Zr2TiBi (Cmcm), under uniaxial strain of -0.75% in the [001] direction / PBEsol / unit-cell edge length a 3.930 Å / lattice parameter b 20.11 Å / length of lattice vector c 4.397 Å / ρ 8.393 g cm⁻³ / mean NN distance 2.891 Å / shortest Zr–neighbor distance in the first coordination shell 2.961 Å
Y2CN2O2 (P-3m1) / PBEsol / unit-cell edge length a 3.686 Å / length of lattice vector c 8.128 Å / ρ 4.339 g cm⁻³ / mean NN distance 1.793 Å
Rb2PbCl4 (C2/m) / PBEsol / unit-cell edge length a 13.21 Å / lattice parameter b 4.288 Å / length of lattice vector c 8.759 Å / ρ 3.886 g cm⁻³ / mean NN distance 2.987 Å / conventional unit-cell parameter β 116.5 deg
MgPb3Sn2S6 (P3m1), ε_biax = -1.5% in the (0001) plane / r2SCAN / unit-cell edge length a 4.022 Å / length of lattice vector c 20.58 Å / ρ 6.195 g cm⁻³ / mean NN distance 2.856 Å / shortest S–neighbor distance in the first coordination shell 2.695 Å / longest S–neighbour distance in the first coordination sphere 2.982 Å